First-principles data

We ran r2SCAN + transition-state theory on hydrogen interstitial (H_i) in a-InGaZnO4 quenched at a rate of 3 K/ps (168-atom model no. 3) (remark: a learned potential made the glass; the activation energy is too high, to judge by measurements) and found that its log10 of the defect diffusivity in cm²/s, charge +1, 100 °C is -16.0, its log10 of the defect diffusivity in cm²/s, charge +1, 200 °C is -13.1, its log10 of the defect diffusivity in cm²/s, charge +1, 300 °C is -11.2 and its log10 of the defect diffusivity in cm²/s, charge +1, 400 °C is -9.9.